1. Sn$_{2}$Au$_{3}$Yb$_{2}$ in R$\bar{3}$m: DFT-r2SCAN Yb 5d PDOS at E$_{F}$ (states/eV/Yb atom) 0.28, Yb 4f PDOS at E$_{F}$ (states/eV/Yb atom) 1.31, Au 5d PDOS at E$_{F}$ (states/eV/Au atom) 0.068, Sn 5s PDOS at E$_{F}$ (states/eV/Sn atom) 0.024, Sn 5p PDOS at E$_{F}$ (states/eV/Sn atom) 0.30
2. Ni$_{4}$MgSc in F$\bar{4}$3m: DFT-r2SCAN Ni–Ni nearest-neighbor distance 2.39 angstrom, nearest-neighbour Mg–Ni distance 2.81 angstrom, nearest-neighbour Sc–Ni distance 2.82 angstrom
3. OsCoPbO$_{6}$ in P312: r2SCAN+U shifted to the HSE06 gap long-wavelength refractive index 3.39, ion-clamped dielectric constant 11.5, refractive index n (λ = 589 nm) 4.19, Δn(λ → ∞) 0.023, optical birefringence at 589 nm 0.057, direct absorption edge (α = 1 μm⁻¹) 0.91 eV
4. CoVAs in Pnma: DFT-r2SCAN electron effective mass along b 2.5 mₑ, m$_{e}$* along c 2.9 mₑ, conduction-band effective mass along a 3.8 mₑ
5. C$_{9}$H$_{8}$N$_{2}$O in P$\bar{1}$: r2SCAN + spin-orbit coupling r2SCAN+SOC band gap 2.61 eV
6. Ni$_{3}$La$_{2}$Ge in P$\bar{6}$m2: DFT-r2SCAN μ$_{0M}$ 0.045 T, spin polarisation at the Fermi level 3 %
7. SrAu2(SO4)4 in C2/c: DFT-r2SCAN electron density-of-states effective mass 13 mₑ, CB effective density of states at 300 K 1.2e+21 cm⁻³, ΔE to next CB 0.00 eV, effective mass of holes 5.9 mₑ, DOS effective mass m*$_{DOS}$ (holes) 5.6 mₑ, 300 K effective density of valence-band states N$_{V}$ 3.3e+20 cm⁻³
8. CoThSiC in P4/nmm: DFT-r2SCAN CIELAB lightness L* 69, a* 3, colour coordinate b* -3, chroma (C*$_{ab}$) 4